DFT results

AM05 predicts that CrAl7 (Fm-3m) has a density of electronic states g(E) within roughly 0.4 eV on either side of the Fermi level of 0.509 states/eV per atom, a spin polarization near the Fermi level of -2.10 % and a largest local spin magnetic moment μ_spin of 2.872 Bohr magnetons.

r²SCAN gives a tungsten atom occupying a zirconium lattice site (next to 4 Au, 4 In and 4 Zr) in Zr3Au2In (P4/mmm) (1 in every 12 substituted) a density of electronic states g(E) within roughly 0.4 eV on either side of the Fermi level of 0.831 states/eV per atom.